According to DD-PBE0 on HSE06 geometries, the complex formed by a hydrogen interstitial defect and a substitutional nitrogen impurity at the oxygen site in alpha-Al2O3 (space group R-3c, #167) (charge +1, spin 1/2, about C1 symmetry, nucleus: O with 4 Al at 1.87 to 1.99 Å, 2.55 Å from the atom with the most spin) has a ¹⁷O A_iso of -20.9 MHz, an anisotropic ¹⁷O hyperfine coupling constant b (A∥ = a + 2b) of -14.1 MHz, a ¹⁷O quadrupole coupling constant of 2.73 MHz and an atomic spin population (Voronoi partitioning) of 0.079 electrons.